First-principles data

An In atom (bonded to 6 O; 3.92 Å from the defect) at an O vacancy holding two H (charge +2; as one H on metal and a hydroxyl; the missing O was bonded to 2 Ga and 1 Zn; nearest metals Ga at 1.8 Å, Ga at 1.9 Å, Zn at 2.5 Å, Zn at 3.9 Å and Ga at 3.9 Å) in amorphous InGaZnO4 was studied in r2SCAN (remark: not checked against measurements; a learned potential made the glass; without the cell's charged background, about 0.2 eV higher per unit of positive charge; with the core hole its sign may differ), where its initial-state In 1s binding-energy shift (relative to its element's mean in the defect-free film) equals 0.47 eV and its initial-state In 1s binding-energy shift (relative to the same atom without the defect) equals 0.16 eV.

An In atom (bonded to 6 O; 3.89 Å from the defect) at an O vacancy (charge 0; the missing O was bonded to 2 In and 2 Zn; nearest metals Zn at 1.6 Å, In at 2.0 Å, Zn at 2.2 Å, In at 2.6 Å and Zn at 2.7 Å) in a-In-Zn-O (cation ratio In:Zn = 1:3) was studied in r2SCAN (remark: not checked against measurements; a learned potential made the glass; it may ionize in a larger cell; with the core hole its sign may differ), where its initial-state In 1s binding-energy shift (relative to its element's mean in the defect-free film) equals -0.19 eV and its initial-state In 1s binding-energy shift (relative to the same atom without the defect) equals 0.05 eV.

Within r2SCAN, an In atom (bonded to 6 O; 3.14 Å from the defect) at interstitial H (charge -1; as H on metal; nearest metals Zn at 1.7 Å, Zn at 1.7 Å, Zn at 2.4 Å, Zn at 3.1 Å and In at 3.1 Å) in In-Ga-Zn oxide (amorphous, 1:3:2 metal atomic ratio) (remark: not checked against measurements; a learned potential made the glass; usually not the lowest form at this charge; without the cell's charged background, about 0.2 eV higher per unit of positive charge; with the core hole its sign may differ) is found to have an initial-state In 1s binding-energy shift (relative to its element's mean in the defect-free film) of 0.06 eV and an initial-state In 1s binding-energy shift (relative to the same atom without the defect) of 0.01 eV.

Within r2SCAN, an In atom (bonded to 5 O; 3.84 Å from the defect) at interstitial H (charge -1; as H on metal; nearest metals In at 1.9 Å, In at 2.1 Å, In at 3.6 Å, In at 3.7 Å and In at 3.8 Å) in a-In-Zn-O (cation ratio In:Zn = 2:1) (remark: not checked against measurements; a learned potential made the glass; usually not the lowest form at this charge; without the cell's charged background, about 0.2 eV higher per unit of positive charge; with the core hole its sign may differ) is found to have an initial-state In 1s binding-energy shift (relative to its element's mean in the defect-free film) of -0.56 eV and an initial-state In 1s binding-energy shift (relative to the same atom without the defect) of -0.04 eV.

An In atom (bonded to 5 O; to 6 O without the defect; 3.81 Å from the defect) at an O vacancy (charge +2; the missing O was bonded to 3 In and 1 Ga; nearest metals Ga at 2.1 Å, In at 2.5 Å, In at 2.5 Å, In at 2.7 Å and In at 3.3 Å) in amorphous In-Ga-Zn oxide (In:Ga:Zn = 3:1:1) was studied in r2SCAN (remark: not checked against measurements; a learned potential made the glass; without the cell's charged background, about 0.2 eV higher per unit of positive charge; with the core hole its sign may differ), where its initial-state In 1s binding-energy shift (relative to its element's mean in the defect-free film) equals 0.07 eV and its initial-state In 1s binding-energy shift (relative to the same atom without the defect) equals -0.15 eV.

Within r2SCAN, an In atom (with a share of the trapped electrons; neighbours O at 2.10, 2.15, 2.15 and 2.18 Å; nearest metal In at 2.91 Å; 1.9 Å from the defect) at an O vacancy (charge 0; the missing O was bonded to 4 In; nearest metals In at 1.9 Å, In at 2.2 Å, In at 2.6 Å, In at 2.7 Å and Zn at 3.2 Å) in In-Ga-Zn oxide (amorphous, 2:1:1 metal atomic ratio) (remark: not checked against measurements; a learned potential made the glass; with the core hole its sign may differ) is found to have an initial-state In 1s binding-energy shift (relative to its element's mean in the defect-free film) of 0.11 eV and an initial-state In 1s binding-energy shift (relative to the same atom without the defect) of -0.04 eV.

Within r2SCAN, an In atom (bonded to 6 O; 3.34 Å from the defect) at interstitial H (charge -1; as a hydroxyl; nearest metals Zn at 2.5 Å, In at 2.7 Å, In at 2.8 Å, Ga at 2.9 Å and Zn at 2.9 Å) in In-Ga-Zn oxide (amorphous, 2:2:1 metal atomic ratio) (remark: not checked against measurements; a learned potential made the glass; it may ionize in a larger cell; metals trap two of the electrons, and in HSE06 such forms are almost never as stable as charge +1; includes a lasting rearrangement of the glass; without the cell's charged background, about 0.2 eV higher per unit of positive charge; with the core hole its sign may differ) is found to have an initial-state In 1s binding-energy shift (relative to its element's mean in the defect-free film) of -0.22 eV and an initial-state In 1s binding-energy shift (relative to the same atom without the defect) of 0.33 eV.

Within r2SCAN, an In atom (bonded to 5 O; 3.29 Å from the defect) at interstitial H (charge -1; as a hydroxyl; nearest metals In at 2.6 Å, In at 2.7 Å, In at 2.7 Å, In at 3.2 Å and In at 3.2 Å) in non-crystalline In2O3 (remark: not checked against measurements; a learned potential made the glass; it may ionize in a larger cell; metals trap two of the electrons, and in HSE06 such forms are almost never as stable as charge +1; includes a lasting rearrangement of the glass; without the cell's charged background, about 0.2 eV higher per unit of positive charge; with the core hole its sign may differ) is found to have an initial-state In 1s binding-energy shift (relative to its element's mean in the defect-free film) of -0.02 eV and an initial-state In 1s binding-energy shift (relative to the same atom without the defect) of 0.06 eV.